DFT results

formula; symmetry; system; method; tensile surface stress averaged over directions [N/m]
BaGe3(10-10) slab; #194; top layer Ba, then Ge; r2SCAN; 1.0
Ca5Bi3O12(10-10) slab; #189; top layer O, then O and CaBi; r2SCAN; 0.7
LiGe(1 1 0) slab; #88; top layer Li, then Ge; r2SCAN; 1.2
Ba2SiP2(0 0 1) slab; #14; top layer Si, then Ba; r2SCAN+rVV10; 0.4
ReFeP(0 0 1) slab; #62; top layer Re, then P; r2SCAN; 2.2
RuPSe(1 0 0) slab; #14; top layer Se, then Ru; r2SCAN; 1.3
PrRe4Si2; Cmmm; (001) surface, ending in half a plane of PrRe2 over Re2Si2; r2SCAN; 1.8
cubic perovskite LaAlO3(2 1 0) slab; -; top layer half a layer of LaO, then AlO2; r2SCAN; 0.5
Sc6Mg3O(01-12) slab; #166; top layer 2 Mg, then Sc; r2SCAN; 0.2
La3Co2B2N3(1 0 1) slab; #139; top layer half a layer of N, then La and Co; r2SCAN; -0.8
Na2CuV2O4F6·2H2O(1 0 0) slab; #14; top layer F, then Na; r2SCAN; -0.2
TaNb2B6(10-10) slab; #191; top layer half a layer of TaNb2, then 3 B; r2SCAN; 3.3
TaSi(0 1 1) slab; #71; top layer Si, then Ta; r2SCAN; 2.4
rhombohedral SbI3; R-3; (10-14) surface, ending in I (out of SbI2) over half a plane of I, SbI (out of SbI2) and SbI2; r2SCAN+rVV10; 0.0
Ba2SrSb2; P21/c; (100) surface, ending in Ba over Sb; r2SCAN+rVV10; 0.6
ordered Hf0.5Ti0.5O2(1 1 0) slab; #109; top layer 2 O, then HfTi; r2SCAN; 0.1
Tl2CS3(1 1 0) slab; #15; top layer Tl, then S; r2SCAN+rVV10; 0.0
orthorhombic YFeO3(0 0 1) slab; -; top layer 2 O, then O; r2SCAN+U; 2.3
Sr5Sn3; I4/mcm; (001) surface, ending in half a plane of Sn over 2 Sr; r2SCAN; -0.7
LaAsS(1 0 1) slab; #62; top layer S (out of LaS), then La (out of LaS) and 2 As; r2SCAN; 0.5
Y6PtSe5; C2/m; (010) surface, ending in Se over Se and 2 Y; r2SCAN; 0.0
SrCu2S2(2 1 0) slab; #62; top layer Cu, then Cu and Sr; r2SCAN; 0.5
Pd3Pt2Ag; P4/mmm; (100) surface, ending in half a plane of Pt2Ag over 3 Pd; r2SCAN; 1.4
sillenite-type Bi12TiO20(3 1 0) slab; -; top layer Bi (out of Bi2O3), then half a layer of O, 3 O, half a layer of O, O, BiO3 (out of Bi2O3) and Bi2O; r2SCAN; 0.2
CuMoO4-III(0 0 1) slab; -; top layer O, then O and Mo; r2SCAN; -1.0
ordered In0.5Ga1.5O3(0 1 0) slab; #2; top layer O, then InGaO3; r2SCAN; 2.1
InGa2N3(1 1 0) slab; #36; top layer InGaN, then N; r2SCAN; 0.0
Hf5Si4; P41212; (100) surface, ending in Si over half a plane of Hf and Hf2Si; r2SCAN; 2.2
CaFe2P2(1 0 3) slab; #139; top layer Fe, then P; r2SCAN; 0.9
YSc4Zn5; P4/mmm; (110) surface, ending in YSc4Zn5 over YSc4Zn5; r2SCAN; 1.2
kiddcreekite (Cu6SnWS8); -; (1 1 0) facet, top layer half a layer of Cu4S4, then Cu2SnWS4; r2SCAN; -0.1
SrIrIn6; Pmma; (001) surface, ending in half a plane of In over In; r2SCAN; 0.7